Formula & Case & Method & Remark & Result \\
\hline
2H-MoSe$_2$ (space group P63/mmc) with Re replacing 2% of the Mo atoms (3.2×10²⁰ cm⁻³) & bulk layered structure, periodically repeated neutral impurities, r2SCAN+rVV10 lattice of the pure host, spin-orbit coupling not included & LAK on r2SCAN+rVV10 geometries & not checked against measurements & band velocity relative to the undoped band's (corrected for the array's band folding, at the Fermi surface) 0.99; spectral weight kept by the unfolded band (at the Fermi surface) 93 %; share of the band on Re (at the Fermi surface) 4.3 %; share of the band on the replaced atom before doping (at the Fermi surface) 1.5 % \\
Tl-substituted In$_2$O$_3$ (Ia-3, 3.12% of In atoms replaced, dopant density 9.5×10²⁰ cm⁻³) & charge-neutral periodic doping, site bonded to 6 oxygen atoms, cell fixed to the undoped r2SCAN lattice, dopant site symmetry 2, no spin-orbit interaction & HSE06 on r2SCAN geometries & not checked against measurements; another form is close in energy, and other methods may prefer it & band velocity relative to the undoped band's (corrected for the array's band folding, conduction band, at the level that one electron per dopant would reach) 0.99; spectral weight kept by the unfolded band (conduction band, at the level that one electron per dopant would reach) 96 %; share of the band on Tl (conduction band, at the level that one electron per dopant would reach) 6.3 %; share of the band on the replaced atom before doping (conduction band, at the level that one electron per dopant would reach) 1.6 % \\
cubic SiC (3C, F-43m) with 6.25% of the silicon atoms replaced by aluminum (3.0×10²¹ cm⁻³) & neutral dopants in a periodic supercell, undoped r2SCAN lattice parameters, without SOC & TASK on r2SCAN geometries & not checked against measurements & band velocity relative to the undoped band's (corrected for the array's band folding, at the Fermi surface) 0.94; spectral weight kept by the unfolded band (at the Fermi surface) 80 %; share of the band on Al (at the Fermi surface) 3.9 %; share of the band on the replaced atom before doping (at the Fermi surface) 1.7 % \\
heavily doped InGaZnO$_4$ (R3m) in which 1.4×10²¹ beryllium atoms per cm³ replace 11.1% of the zinc atoms & ordered uncharged dopants in a crystal with separate gallium and zinc layers, r2SCAN-optimized lattice of the undoped material, spin-orbit effects ignored & LAK on r2SCAN geometries & not checked against measurements & band velocity relative to the undoped band's (corrected for the array's band folding, conduction band, at the level that one electron per dopant would reach) 0.99; spectral weight kept by the unfolded band (conduction band, at the level that one electron per dopant would reach) 98 %; share of the band on Be (conduction band, at the level that one electron per dopant would reach) 0.3 %; share of the band on the replaced atom before doping (conduction band, at the level that one electron per dopant would reach) 0.9 % \\